crystal, symmetry, method, remark, ΔH_mix relative to Ba2SrFeO6 (I4/m) and Ca2SrFeO6 (I4/m) [meV/atom]
BaCa3Sr2Fe2O12, "P-4, #81", vdW-DF, doubtful: it includes the strain energy of another functional's geometry, 9.071